r²SCAN+rVV10 gives the reaction HfBr* + F* + SiBr4(g) → HfBr2* + SiFBr3(g) at a top Hf atom (originally bonded to 6 F; already out on the surface, 6.3 Å from its lattice site) on fluorinated monoclinic HfO2(-111), with 18.3 F per nm² (in a rebuilt form of the surface, 1.31 nm² cell) (remark: not checked against measurements; the surface has many rebuilt forms, and lower ones may exist; the surface is metastable, as it has a lower form) a reaction energy for uptake of the ligand of -0.28 eV.
rev-vdW-DF2//r²SCAN+rVV10 gives the reaction NiCl2(PMe3)* + PMe3(g) → NiCl2(PMe3)2* at a top Ni atom (originally bonded to 5 O) on bare NiO(100) (1.38 nm² cell) (remark: not checked against measurements) a reaction energy for uptake of the ligand of -0.85 eV.
RPBE//r²SCAN+rVV10 predicts that the reaction Ga(HCOO)* + F* + HCOOH(g) → Ga(HCOO)2* + HF(g) at a top Ga atom (originally bonded to 5 F) on amorphous GaF3 (1.39 nm² cell) (remark: not checked against measurements; one site of one small amorphous model) has a reaction energy for uptake of the ligand of 0.00 eV.
ωB97M-V//r²SCAN+rVV10 predicts that the reaction Hf(acac)2* + F* + Hacac(g) → Hf(acac)3* + HF(g) at a top Hf atom (originally bonded to 6 F) on amorphous HfOF2 (1.39 nm² cell) (remark: not checked against measurements; a state may be metastable; crowded by its periodic images; one site of one small amorphous model) has a reaction energy for uptake of the ligand of -0.34 eV.